DFT results

Cu₂ZnHfS₂Te₂ [Fmm2], at 4 GPa
functional: PET-OMat-S (machine-learned potential)
V/N: 22.7 Å³/atom

α-Bi₂SeO₅ [Aem2], biaxially strained by +1.6% in the (100) plane
functional: rVV10
remark: without LO-TO splitting
top zone-centre optical mode: 742 cm-1